When KCu(SO4)2 (P-1) is calculated with r2SCAN, the S–O nearest-neighbor distance is 1.45 angstrom, the Cu–O nearest-neighbor distance is 1.84 angstrom and the K–O nearest-neighbor distance is 2.77 angstrom.

We ran r2SCAN on tetragonal ZrIr2Si2 (I4/mmm, tetragonal) and found that its nearest-neighbour Si–Si distance is 2.30 angstrom, its Ir–Si nearest-neighbor distance is 2.38 angstrom and its Zr–Si nearest-neighbor distance is 3.03 angstrom.

We ran r²SCAN+rVV10 on tetragonal Tl9ScTe6 (I4/m, tetragonal) and found that its Sc–Te nearest-neighbor distance is 2.96 angstrom and its Tl–Te nearest-neighbor distance is 3.16 angstrom.

We ran r²SCAN+rVV10 on monoclinic LiPbMgCl5 (C2/c, monoclinic) and found that its Li–Cl nearest-neighbor distance is 2.27 angstrom, its Mg–Cl nearest-neighbor distance is 2.44 angstrom and its Pb–Cl nearest-neighbor distance is 2.90 angstrom.